According to RPBE, V₂RuFe in P4/mmm (-0.8% biaxial strain in the (100) plane) has an average DOS within approximately ±0.2 eV of the Fermi level of 1.162 states/eV per atom, a spin polarisation of the electronic states near the Fermi level of 30.96 %, a largest local magnetic moment (spin contribution) of 1.795 μ_B, an energy relative to the unstrained structure of 1.364 meV/atom and an average in-plane stress (tensile positive) of -2.180 GPa.
At the PBE+rVV10L level, cubic Laves phase YIr₂ (+1% biaxial strain in the (001) plane) shows an average DOS within approximately ±0.2 eV of the Fermi level of 0.616 states/eV per atom.
At the LDA (VWN) level, Ta₂Co in I4/mcm shows an average DOS within approximately ±0.2 eV of the Fermi level of 0.827 states/eV per atom.
According to PBEsol, Ni2PF in P3m1 has an average DOS within approximately ±0.2 eV of the Fermi level of 0.603 states/eV per atom and a mean magnitude of the group velocity on the Fermi surface of 1.858 10⁵ m/s.
At the PBEsol level, CoP (cobalt monophosphide) in P6₃/mmc shows an average DOS within approximately ±0.2 eV of the Fermi level of 0.536 states/eV per atom, a mean magnitude of the group velocity on the Fermi surface of 5.124 10⁵ m/s and a ΔE (vs. Pnma phase) of 102.3 meV/atom.
At the PBEsol level, cubic tantalum carbide shows an average DOS within approximately ±0.2 eV of the Fermi level of 0.313 states/eV per atom and a mean magnitude of the group velocity on the Fermi surface of 9.623 10⁵ m/s.
At the PBE level, face-centered cubic tantalum shows an average DOS within approximately ±0.2 eV of the Fermi level of 1.224 states/eV per atom, a mean magnitude of the group velocity on the Fermi surface of 5.531 10⁵ m/s and a ΔE vs. BCC of 239.6 meV/atom.
At the PBEsol level, Ag₃CuNi₂Sn₂ in Amm2 (remark: doubtful) shows an average DOS within approximately ±0.2 eV of the Fermi level of 0.452 states/eV per atom.
According to revPBE, Na₂Al₂SiSb in P4mm (remark: doubtful) has an average DOS within approximately ±0.2 eV of the Fermi level of 0.295 states/eV per atom.
According to WC, CoPtPd₂Si₄ in Pm (+1.5% uniaxial strain along [001]) has an average DOS within approximately ±0.2 eV of the Fermi level of 0.271 states/eV per atom.
According to MS2, a sheet of ZrTiSe4 (remark: doubtful) has an average DOS within approximately ±0.2 eV of the Fermi level of 0.108 states/eV per atom.
At the PBE+D3(BJ) level, HfTaS₃Se in P3m1 shows an average DOS within approximately ±0.2 eV of the Fermi level of 0.368 states/eV per atom, a GH of 32.79 GPa, a Young's modulus (Voigt–Reuss–Hill average) of 78.68 GPa, a C11 of 149.0 GPa, a C12 of 29.53 GPa and a C13 of 8.94 GPa.